antipolar Pbca phase of ZrO₂ with Gd substituted on 6.25% of the cation sites and 1.56% of the O sites vacant for charge compensation, in-plane cell vectors of the polar phase's (001) plane scaled by -3% biaxial strain, own orientation of lowest energy, one special quasi-random Zr₃₀Gd₂O₆₃ cell; r2SCAN+rVV10; effective number of nearest neighbors of Gd: 6.4; mean Gd bond length: 2.286 angstrom; effective number of nearest neighbors of Zr: 6.7; mean Zr bond length: 2.140 angstrom; effective number of nearest neighbors of O: 3.4; mean O bond length: 2.143 angstrom